We ran (RPA+rSE)@PBEsol//r²SCAN+rVV10 on the reaction HCl(g) → HCl(surface, split or whole) on HCl-covered Si(111):H (one H atop each top-layer Si atom, 1.7 adsorbed HCl per nm²) (1.15 nm^2 surface supercell) (remark: r2SCAN+rVV10 missed its lab check on metals; a rebuilt layer, which a real surface needn't reach) and found that its ΔE_r averaged over coverage from 0 to this value is -0.40 eV. When the reaction HF(g) → HF(surface, split or whole) on surface of amorphous HfO2, initially clean, with HF adsorbed at an areal density of 10.0 nm⁻² (1.20 nm^2 surface supercell) is calculated with rev-vdW-DF2//r²SCAN+rVV10 (remark: not checked against measurements; a rebuilt layer, which a real surface needn't reach; one patch of a glass that a learned potential made), the ΔE_r averaged over coverage from 0 to this value is -1.38 eV and the mean energy change of the reaction on going from 7.5 nm⁻² to this coverage is -1.03 eV. We ran rev-vdW-DF2//r²SCAN+rVV10 on the reaction H2S(g) → S(surface) + H2(g) on initially bare Al(111), after adsorbing 3.6 S per nm² (0.83 nm² cell) (remark: r2SCAN+rVV10 missed its lab check) and found that its ΔE_r averaged over coverage from 0 to this value is -1.83 eV. When the reaction 1/2 I2(g) → I(surface) on clean Cu(110) surface after uptake of 11.2 I atoms/nm² (0.72 nm^2 surface supercell) is calculated with r²SCAN+rVV10 (remark: this method missed its lab check; a rebuilt layer, which a real surface needn't reach), the ΔE_r averaged over coverage from 0 to this value is -1.40 eV and the mean energy change of the reaction on going from 8.4 nm⁻² to this coverage is -0.42 eV.